DD-RSH-CAM predicts that Be on Zn's site in MgZnSe2 [P-4m2] (an ordered alloy) (remark: a charge may not be stable; a further charge may be stable) has a highest stable charge of 2 e and a lowest stable charge of 0.00 e.